crystal	symmetry	method	max. long-lived d moment (PM state) [Bohr magnetons]	largest instantaneous d-shell magnetic moment [Bohr magnetons]
MnPd$_4$Zn$_3$	Pmmm	PBEsol+DMFT	3.967	4.041